* Ta(NMe2)5 adsorbed on bare monoclinic ZrO2(-111), coverage 0.75 per nm², intact: r²SCAN+rVV10 (remark: partly dissociated, with a bond stretched by over 18%) shortest bond from adsorbate N to surface Zr 2.34 angstrom, shortest bond from adsorbate Ta to surface O 1.98 angstrom, largest Δd(Ta-N) on adsorption 0.424 angstrom, largest Δd(C-N) on adsorption 0.039 angstrom, largest Δd(C-H) on adsorption -0.015 angstrom